Simulation summary

methylated amorphous SiO2 (a model of SiOCH), with 2.8 Si-CH3 and 1.4 OH per nm², carrying the product of O-H* + Ru(tmm)(CO)3 → O-Ru(CO)3(tmm·H)*, reaction Ru(CO)3(tmm·H)* + H2 → Ru(CO)2(tmm·H)(H2)* + CO, 1.45 nm² supercell; HSE06-D3(BJ)//r2SCAN+rVV10 (remark: not checked against measurements; a lower path may exist; one patch of a glass that a learned potential made; the precursor's own reaction is doubtful; the slab may have a lower form); activation barrier (from the adsorbed state) 1.51 eV; transition-state energy (relative to the separated reactants) 1.43 eV
β-Si3N4(0001) with 6.0 NH2 and 6.0 NH per nm², reaction N-H* + SiH2Cl2 → N-SiHCl2* + H2 (first ligand exchange), 1.50 nm² cell; HSE06-D3(BJ)//r2SCAN+rVV10 with a ωB97M-V cluster correction (remark: r2SCAN+rVV10 missed its lab check on barriers; other bonds change too); activation barrier (from the adsorbed state) 1.41 eV; transition-state energy (relative to the separated reactants) 0.76 eV; reverse barrier (from the adsorbed products) 1.90 eV; overall barrier (largest rise from any state to a later one, desorption included) 1.41 eV
Si0.5Ge0.5(100)-(2×1) with its dimer atoms each bearing one H, etch step (*Ge)2(*SiH)GeH + H2O(g) → (*Ge)2(*SiH)Ge(OH) + H2(g) (H2O replacing H), 1.22 nm² surface cell; ωB97M-V//r2SCAN+rVV10 (remark: r2SCAN+rVV10 missed its lab check on barriers; one random arrangement of the alloy); activation barrier (from the adsorbed state) 1.93 eV; transition-state energy (relative to the separated reactants) 1.66 eV; reverse barrier (from the adsorbed products) 1.67 eV; overall barrier (largest rise from any state to a later one, desorption included) 1.93 eV
fluorinated α-phase Al2O3(0001) with 15.3 F per square nanometre, ligand transfer F* + NbCl5 → Cl* + NbFCl4, which hands Cl to a top Al atom (originally bonded to 3 O and 3 F), 1.37 nm² surface cell; r2SCAN+rVV10 (remark: this method missed its lab check on barriers; a surface atom is also pulled from its site; the products lie above the transition state; the saddle covers only part of the step); activation barrier (from the adsorbed state) 1.97 eV; transition-state energy (relative to the separated reactants) 1.60 eV
clean Si(001)-2×1, reaction GeH3C4H9(g) → GeH2C4H9* + H* (dissociative adsorption) at the two atoms of one dimer (bare Si and bare Si), 2.36 nm² cell; RPBE//r2SCAN+rVV10 (remark: r2SCAN+rVV10 missed its lab check on barriers); activation barrier (from the adsorbed state) 0.26 eV; transition-state energy (relative to the separated reactants) 0.26 eV; reverse barrier 1.88 eV